{"compound": "diamond cubic silicon", "space_group": "Fd-3m, No. 227", "system": "substitutional Au dopant complexed with a substitutional Ge dopant (Au_Si–Ge_Si), charge 0, spin 3/2, about C3v symmetry, nucleus: Si with 4 Si at 2.35 to 2.36 Å, 5.91 Å from the atom with the most spin, mean of 3 alike", "method": "HSE06", "remark": "the ground state is unsure", "net unpaired spin inside the atomic Voronoi polyhedron [electrons]": 0.034, "net s-electron spin within the atom's projector augmented-wave sphere [electrons]": 0.003, "integrated p spin density inside the atomic PAW sphere [electrons]": 0.013, "d contribution to the site's PAW-sphere spin magnetisation [electrons]": 0.001}
{"compound": "monoclinic hafnium oxide", "space_group": "P2_1/c, No. 14", "system": "Ba replacing Hf complexed with Nb replacing Hf (Ba_Hf–Nb_Hf), charge -2, spin 1/2, about C1 symmetry, nucleus: Hf with 7 O at 2.05 to 2.25 Å, 3.49 Å from the atom with the most spin", "method": "r²SCAN on HSE06 geometries", "net unpaired spin inside the atomic Voronoi polyhedron [electrons]": 0.003}
{"compound": "C", "space_group": "Fd-3m", "system": "Au on C's site, charge +1, spin 1, about C3v symmetry, nucleus: C with 4 C at 1.51 to 1.56 Å and 1 Au at 2.52 Å, 2.52 Å from the atom with the most spin, mean of 3 alike", "method": "r²SCAN on HSE06 geometries", "net unpaired spin inside the atomic Voronoi polyhedron [electrons]": -0.005}
{"compound": "4H-SiC", "space_group": "P63mc", "system": "C on Si's site next to C on Si's site, 4H polytype, charge +1, spin 1/2, on the quasi-cubic site of Si and the quasi-cubic site of Si, about C1 symmetry, nucleus: Si with 4 C at 1.87 to 1.90 Å, 1.9 Å from the atom with the most spin", "method": "HSE06", "net unpaired spin inside the atomic Voronoi polyhedron [electrons]": 0.007, "net s-electron spin within the atom's projector augmented-wave sphere [electrons]": -0.004, "integrated p spin density inside the atomic PAW sphere [electrons]": -0.009, "d contribution to the site's PAW-sphere spin magnetisation [electrons]": 0.011}
{"compound": "wurtzite gallium nitride", "space_group": "P6_3mc, No. 186", "system": "In replacing Ga complexed with a vacant N site (In_Ga–Va_N), charge +2, spin 1/2, about Cs symmetry, nucleus: Ga with 4 N at 1.94 to 1.95 Å, 3.29 Å from the atom with the most spin, mean of 2 alike", "method": "HSE06", "net unpaired spin inside the atomic Voronoi polyhedron [electrons]": 0.004, "net s-electron spin within the atom's projector augmented-wave sphere [electrons]": 0.001, "integrated p spin density inside the atomic PAW sphere [electrons]": 0.002, "d contribution to the site's PAW-sphere spin magnetisation [electrons]": 0.001}
{"compound": "hexagonal lanthanum oxide", "space_group": "P-3m1, No. 164", "system": "Ti replacing La (Ti_La), charge 0, spin 1/2, about Cs symmetry, nucleus: Ti with 4 O at 1.91 to 2.03 Å, part of the defect and with the most spin", "method": "DD-PBE0 on HSE06 geometries", "net unpaired spin inside the atomic Voronoi polyhedron [electrons]": 0.900}
{"compound": "zinc-blende GaAs", "space_group": "F-43m", "system": "Ga on As's site next to N on As's site, charge +1, spin 1/2, about C1 symmetry, nucleus: As with 4 Ga at 2.44 to 2.46 Å, 4.06 Å from the atom with the most spin", "method": "r²SCAN on HSE06 geometries", "net unpaired spin inside the atomic Voronoi polyhedron [electrons]": 0.036}
{"compound": "zinc blende Si0.5Ge0.5", "space_group": "F-43m, No. 216", "system": "Ga replacing Si complexed with Ga replacing Si (Ga_Si–Ga_Si), an ordered alloy, charge -1, spin 1/2, about C2v symmetry, nucleus: Si with 4 Ge at 2.40 Å, 9.92 Å from the atom with the most spin, mean of 2 alike", "method": "DD-PBE0 on HSE06 geometries", "remark": "the cell is far too small for this state", "net unpaired spin inside the atomic Voronoi polyhedron [electrons]": 0.011}
{"compound": "alpha-quartz SiO2", "space_group": "P3221", "system": "S on O's site next to Zr on Si's site, charge +3, spin 1/2, about C1 symmetry, nucleus: S with 1 O at 1.58 Å and 1 Si at 2.34 Å, part of the defect and with the most spin", "method": "r²SCAN on HSE06 geometries", "net unpaired spin inside the atomic Voronoi polyhedron [electrons]": 0.703}
{"compound": "ordered Hf0.5Zr0.5O2", "space_group": "Pc, No. 7", "system": "W replacing Hf complexed with the O self-interstitial (W_Hf–O_i), polar orthorhombic phase, Hf and Zr in alternate (001) planes, charge -2, spin 1, about C1 symmetry, nucleus: W with 7 O at 1.98 to 2.28 Å, part of the defect and with the most spin", "method": "PBEsol on HSE06 geometries", "net unpaired spin inside the atomic Voronoi polyhedron [electrons]": 1.397}
{"compound": "diamond-cubic germanium", "space_group": "Fd-3m, No. 227", "system": "substitutional Cd dopant (Cd_Ge), at the measured lattice, charge -1, spin 1/2, about Cs symmetry, nucleus: Ge with 4 Ge at 2.45 Å, 3.93 Å from the atom with the most spin, mean of 2 alike", "method": "PBEsol on HSE06 geometries", "remark": "probably depends on the cell's size; sensitive to the k-mesh", "net unpaired spin inside the atomic Voronoi polyhedron [electrons]": 0.026}
{"compound": "tetragonal hafnium silicate", "space_group": "I4_1/amd, No. 141", "system": "N replacing O complexed with a Si-on-Hf antisite (N_O–Si_Hf), charge 0, spin 1/2, about Cs symmetry, nucleus: Hf with 7 O at 2.11 to 2.25 Å and 1 N at 2.41 Å, 2.41 Å from the atom with the most spin", "method": "DD-PBE0 on HSE06 geometries", "net unpaired spin inside the atomic Voronoi polyhedron [electrons]": -0.010}
{"compound": "monoclinic zirconia", "space_group": "P2_1/c, No. 14", "system": "S replacing O (S_O), charge -1, spin 1/2, on the O site with 3 Zr at a mean 2.09 Å, about C1 symmetry, nucleus: Zr with 6 O at 2.15 to 2.29 Å and 1 S at 2.42 Å, with the most spin", "method": "r²SCAN on HSE06 geometries", "net unpaired spin inside the atomic Voronoi polyhedron [electrons]": 0.323}
{"compound": "beta-silicon nitride", "system": "Rh replacing Si (Rh_Si), charge -1, spin 1, about C1 symmetry, nucleus: Si with 4 N at 1.66 to 1.75 Å, 3.07 Å from the atom with the most spin", "method": "HSE06", "net unpaired spin inside the atomic Voronoi polyhedron [electrons]": 0.012, "net s-electron spin within the atom's projector augmented-wave sphere [electrons]": 0.002, "integrated p spin density inside the atomic PAW sphere [electrons]": 0.003, "d contribution to the site's PAW-sphere spin magnetisation [electrons]": 0.005}
{"compound": "wurtzite aluminum nitride", "space_group": "P6_3mc, No. 186", "system": "Hf replacing Al complexed with Sc replacing Al (Hf_Al–Sc_Al), charge -1, spin 1, about Cs symmetry, nucleus: Hf with 5 N at 2.05 to 2.79 Å, part of the defect and with the most spin", "method": "PBEsol on HSE06 geometries", "net unpaired spin inside the atomic Voronoi polyhedron [electrons]": 0.607}